First-principles data

optB88-vdW gives a neutral vacant N site in a sheet of AlN (32-site supercell) a net magnetic moment of the simulation cell (spin only) of 1 μB and a largest local spin magnetic moment μ_spin of 0.280 μB.

DFT-PBE predicts that a neutral Si vacancy in TiSiO4 (space group P-6m2) (36-atom cell) has a net magnetic moment of the simulation cell (spin only) of 4 μB and a largest local spin magnetic moment μ_spin of 0.782 μB.

DFT-PBEsol gives a Hf substitutional on Ta (site 2 of 2) in LiNaO6Ta2 (space group R3) (on 1 of 8 sublattice sites) (remark: doubtful) a net magnetic moment of the simulation cell (spin only) of 1 μB.

DFT (r2SCAN) predicts that a neutral vacant Ga site (site 2 of 5) in Ga5InN6 (space group P1) (24-site supercell) has a net magnetic moment of the simulation cell (spin only) of 3.002 μB and a largest local spin magnetic moment μ_spin of 0.555 μB.

MS2 gives a N substitutional on O (next to 2 Ge and 1 Sn) in GeO8SiSnZr (space group Pm) (6.25% N substitution) a net magnetic moment of the simulation cell (spin only) of 1 μB and a largest local spin magnetic moment μ_spin of 0.610 μB.

DFT-PBEsol gives a C substitutional on N (next to 4 Sc and 2 Y) in N3Sc2Y (space group Cmcm) (8.33% C substitution) (remark: doubtful) a net magnetic moment of the simulation cell (spin only) of 0.106 μB and a largest local spin magnetic moment μ_spin of 0.055 μB.

DFT-PBE predicts that a neutral As-on-Nb antisite (next to 2 As and 4 P) in AsNbPTa (space group Cm) (36-site supercell) (remark: doubtful: the moment doesn't fit the electron count, so bands are partly filled on this k-mesh) has a net magnetic moment of the simulation cell (spin only) of 0.556 μB and a largest local spin magnetic moment μ_spin of 0.166 μB.

BLYP predicts that P substituting for O (next to 3 Mg and 3 Zn) in MgZnO2 (space group R-3m) (1 in 16) (remark: doubtful) has a net magnetic moment of the simulation cell (spin only) of 0.343 μB and a largest local spin magnetic moment μ_spin of 0.082 μB.

r2SCAN+rVV10 gives C substituting for N in willemite-II Si3N4 (space group I-43d) (1 in 16) a net magnetic moment of the simulation cell (spin only) of 1 μB and a largest local spin magnetic moment μ_spin of 0.383 μB.

DFT (LDA) predicts that a neutral vacant Sc site in Al3O6Sc (space group R3) (40-site supercell) has a net magnetic moment of the simulation cell (spin only) of 3 μB and a largest local spin magnetic moment μ_spin of 0.372 μB.

DFT (r2SCAN) predicts that a Bi substitutional on Se in CaSe2Te2Y2 (space group P2/m) (on 1 of 8 sublattice sites) has a net magnetic moment of the simulation cell (spin only) of 1 μB and a largest local spin magnetic moment μ_spin of 0.322 μB.

r2SCAN+D3(BJ)-ATM gives a neutral vacant In site in Ga3InSe4 (space group P21/m) (32-site supercell) (remark: doubtful: the moment doesn't fit the electron count, so bands are partly filled on this k-mesh) a net magnetic moment of the simulation cell (spin only) of 0.873 μB and a largest local spin magnetic moment μ_spin of 0.152 μB.

r2SCAN+D4 gives a neutral F interstitial in CaF2 (space group Fm-3m) (24-atom cell) a net magnetic moment of the simulation cell (spin only) of 1 μB and a largest local spin magnetic moment μ_spin of 0.439 μB.

PBE+D3(BJ) predicts that a P substitutional on Se (site 5 of 6) in Al2Ga2SSe3 (space group P3m1) (on 1 of 18 sublattice sites) (remark: doubtful) has a net magnetic moment of the simulation cell (spin only) of 0.124 μB and a largest local spin magnetic moment μ_spin of 0.026 μB.

revPBE predicts that N substituting for O in Li2MnO2 (space group P-3m1) (25% N) has a net magnetic moment of the simulation cell (spin only) of 9 μB and a largest local spin magnetic moment μ_spin of 4.333 μB.

DFT (LDA) gives a P substitutional on Te in a sheet of BiSbSe2Te (on 1 of 7 sublattice sites) (remark: doubtful) a net magnetic moment of the simulation cell (spin only) of 0.277 μB and a largest local spin magnetic moment μ_spin of 0.031 μB.